DFT results

| compound | space group | functional | remark | mixing energy relative to SrMg4O5 and SrZn4O5 in the C2/m structure [meV atom⁻¹] |
|---|---|---|---|---|
| monoclinic Zn2Mg2SrO5 | C2/m, no. 12 | GGA-PBEsol | doubtful: the cell and its end members may not have kept one structure | -24.89 |